Simulation summary

DFT (PBEsol) predicts that Ta2HfMoP4 (P3m1, no. 156) (remark: doubtful) has a resistivity ρ at 300 K of 48.2 μΩ cm.